DFT results

According to r2SCAN, AgAlCsF6 [Pnma] has a modulus of rigidity (G) of 13.1 GPa, an elastic modulus of 35.9 GPa, a Poisson ratio of 0.37, a calculated density of 4.61 g/cm³, a bulk modulus of 45.4 GPa and an A_U of 2.9. At the r2SCAN level, B2CaO6Sc [R-3] shows a modulus of rigidity (G) of 47.8 GPa, an elastic modulus of 125 GPa, a Poisson ratio of 0.31, a calculated density of 2.98 g/cm³, a bulk modulus of 105 GPa and an A_U of 1.2. According to r2SCAN, uranium(III) nitride (UN) [R-3m] has a modulus of rigidity (G) of 91.7 GPa, an elastic modulus of 237 GPa, a Poisson ratio of 0.29, a calculated density of 14.1 g/cm³, a bulk modulus of 188 GPa and an A_U of 0.36. As measured, UN (Fm-3m) has a bulk modulus of 193 GPa. As measured, UN (NaCl type, Fm-3m) has a shear modulus of 101 GPa. As measured, UN (cubic, Fm-3m) has a Young's modulus of 265 GPa (300 to 700 K), a Poisson's ratio of 0.24 and a density of 14.32 g/cm³. At the r2SCAN+rVV10 level, C14H18N12O8Zn [P-1] shows a modulus of rigidity (G) of 6.5 GPa, an elastic modulus of 17.1 GPa, a Poisson ratio of 0.31, a calculated density of 1.78 g/cm³, a bulk modulus of 12.9 GPa and an A_U of 6.8. At the r2SCAN level, Ge2PdRhSr [P4/nmm] shows a modulus of rigidity (G) of 45.3 GPa, an elastic modulus of 118 GPa, a Poisson ratio of 0.31, a calculated density of 7.64 g/cm³, a bulk modulus of 102 GPa and an A_U of 0.17. According to r2SCAN, Nb3Ta2W [Cmmm] has a modulus of rigidity (G) of 47.6 GPa, an elastic modulus of 132 GPa, a Poisson ratio of 0.39, a calculated density of 13 g/cm³, a bulk modulus of 203 GPa and an A_U of 0.34. According to r2SCAN, Ag3BiMg4 [R-3m] has a modulus of rigidity (G) of 18.3 GPa, an elastic modulus of 49.2 GPa, a Poisson ratio of 0.35, a calculated density of 6.35 g/cm³, a bulk modulus of 53.0 GPa and an A_U of 3.3. At the r2SCAN level, BaGaNO [Pca2_1] shows a modulus of rigidity (G) of 44.1 GPa, an elastic modulus of 115 GPa, a Poisson ratio of 0.30, a calculated density of 6.08 g/cm³, a bulk modulus of 92.5 GPa and an A_U of 0.83.